## BaCd(SO4)2 (#5)
an optimally tuned hybrid (PBE-based) results
tuned percentage of short-range HF exchange: 38.9 %
spread of the Wannier function used for tuning: 3.22 Å²

## Li3TaSe4 (P-43m)
an optimally tuned hybrid (PBE-based) results
tuned percentage of short-range HF exchange: 35.1 %
spread of the Wannier function used for tuning: 2.38 Å²

## Na3PSe4 (#114)
an optimally tuned hybrid (PBE-based) results
tuned percentage of short-range HF exchange: 36.8 %
spread of the Wannier function used for tuning: 3.52 Å²

## K2CuNbS4 (Fddd)
an optimally tuned hybrid (PBE-based) results
tuned percentage of short-range HF exchange: 26.6 %
spread of the Wannier function used for tuning: 2.22 Å²

## BaAl2S4 (Ama2)
an optimally tuned hybrid (PBE-based) results
tuned percentage of short-range HF exchange: 37.7 %
spread of the Wannier function used for tuning: 2.19 Å²

## rhombohedral perovskite CsGeBr3
an optimally tuned hybrid (PBE-based) results
tuned percentage of short-range HF exchange: 41.3 %
spread of the Wannier function used for tuning: 1.93 Å²

## ordered MgHf0.5Ti0.5O3 (#146)
an optimally tuned hybrid (PBE-based) results
tuned percentage of short-range HF exchange: 28.3 %
spread of the Wannier function used for tuning: 0.98 Å²

## Cs3LuCl6 (cesium lutetium chloride) (#87)
an optimally tuned hybrid (PBE-based) results
tuned percentage of short-range HF exchange: 47.1 %
spread of the Wannier function used for tuning: 1.60 Å²

## NaBaAs (sodium barium arsenide) (#189)
an optimally tuned hybrid (PBE-based) results
tuned percentage of short-range HF exchange: 28.3 %
spread of the Wannier function used for tuning: 4.04 Å²

## Hf2TiN4 (Imma)
an optimally tuned hybrid (PBE-based) results
tuned percentage of short-range HF exchange: 15.0 %
spread of the Wannier function used for tuning: 1.93 Å²

## WOCl3 (#113)
an optimally tuned hybrid (PBE-based) results
tuned percentage of short-range HF exchange: 26.6 %
spread of the Wannier function used for tuning: 7.72 Å²

## YAgTe2 (R-3m)
an optimally tuned hybrid (PBE-based) results
tuned percentage of short-range HF exchange: 29.8 %
spread of the Wannier function used for tuning: 3.29 Å²

## Ca2RhH5 (calcium rhodium hydride) (#129)
an optimally tuned hybrid (PBE-based) results
tuned percentage of short-range HF exchange: 20.7 %
spread of the Wannier function used for tuning: 2.45 Å²

## ordered TlHg0.5Zn0.5F3 (#148)
an optimally tuned hybrid (PBE-based) results
tuned percentage of short-range HF exchange: 60.0 %
spread of the Wannier function used for tuning: 1.86 Å²

## β-NaFeO2-type LiGaS2
an optimally tuned hybrid (PBE-based) results
tuned percentage of short-range HF exchange: 33.5 %
spread of the Wannier function used for tuning: 1.91 Å²

## antifluorite K2PdCl6
an optimally tuned hybrid (PBE-based) results
tuned percentage of short-range HF exchange: 36.3 %
spread of the Wannier function used for tuning: 2.68 Å²

## TlBi2O4I (#123)
an optimally tuned hybrid (PBE-based) results
tuned percentage of short-range HF exchange: 35.8 %
spread of the Wannier function used for tuning: 2.83 Å²

## defect chalcopyrite CdAl2Se4 (I-4)
an optimally tuned hybrid (PBE-based) results
tuned percentage of short-range HF exchange: 35.9 %
spread of the Wannier function used for tuning: 2.66 Å²

## PbFCl-type SrIF
an optimally tuned hybrid (PBE-based) results
tuned percentage of short-range HF exchange: 46.6 %
spread of the Wannier function used for tuning: 2.82 Å²

## Ag5SbS4 (#36)
an optimally tuned hybrid (PBE-based) results
tuned percentage of short-range HF exchange: 22.6 %
spread of the Wannier function used for tuning: 2.45 Å²

## Tl2SnBr6 (thallium tin bromide) (#225)
an optimally tuned hybrid (PBE-based) results
tuned percentage of short-range HF exchange: 37.9 %
spread of the Wannier function used for tuning: 1.92 Å²

## Cd2InTaO6 (P21/c)
an optimally tuned hybrid (PBE-based) results
tuned percentage of short-range HF exchange: 22.7 %
spread of the Wannier function used for tuning: 1.10 Å²

## Cs2NaTaS4 (P21/m)
an optimally tuned hybrid (PBE-based) results
tuned percentage of short-range HF exchange: 29.7 %
spread of the Wannier function used for tuning: 2.44 Å²

## ellisite (Tl3AsS3) (R3m)
an optimally tuned hybrid (PBE-based) results
tuned percentage of short-range HF exchange: 19.2 %
spread of the Wannier function used for tuning: 5.32 Å²

## KCdP (P-6m2)
an optimally tuned hybrid (PBE-based) results
tuned percentage of short-range HF exchange: 21.3 %
spread of the Wannier function used for tuning: 3.63 Å²

## SrCdO2 (R-3m)
an optimally tuned hybrid (PBE-based) results
tuned percentage of short-range HF exchange: 21.3 %
spread of the Wannier function used for tuning: 1.64 Å²

## KLiZnTe2 (potassium lithium zinc telluride) (#119)
an optimally tuned hybrid (PBE-based) results
tuned percentage of short-range HF exchange: 34.9 %
spread of the Wannier function used for tuning: 2.95 Å²

## SrCa3S4 (Pm-3m)
an optimally tuned hybrid (PBE-based) results
tuned percentage of short-range HF exchange: 35.6 %
spread of the Wannier function used for tuning: 2.18 Å²

## Li2BaSiSe4 (#40)
an optimally tuned hybrid (PBE-based) results
tuned percentage of short-range HF exchange: 39.1 %
spread of the Wannier function used for tuning: 2.36 Å²

## Li2BaSiS4 (#121)
an optimally tuned hybrid (PBE-based) results
tuned percentage of short-range HF exchange: 34.9 %
spread of the Wannier function used for tuning: 2.30 Å²

## Mg5TeSe3S (P1)
an optimally tuned hybrid (PBE-based) results
tuned percentage of short-range HF exchange: 44.2 %
spread of the Wannier function used for tuning: 2.78 Å²

## Li2ZrN2 (lithium zirconium nitride) (#164)
an optimally tuned hybrid (PBE-based) results
tuned percentage of short-range HF exchange: 16.8 %
spread of the Wannier function used for tuning: 1.82 Å²